| Formula | System | Theory | Remark | Thermochemical onset at 0 K [eV] |
|---|---|---|---|---|
| the gas-phase ion-pair formation e⁻ + SnEt2Cl2 → SnEtCl2⁻ + C2H5⁺ + e⁻ | - | B2GP-PLYP-D3(BJ)//ωB97X-D3(BJ) | not checked against measurements | 7.68 |
| gas-phase dissociative ionization e⁻ + nPrCHO → CH3CH2CH2CO⁺ + H + 2 e⁻ | parent molecule: butanal | r²SCAN-D4//ωB97X-D3(BJ) | - | 10.32 |